r²SCAN+rVV10 run on vanadium dioxyfluoride(011) surface (P2/c, #13) finished: surface energy = 0.23 J/m2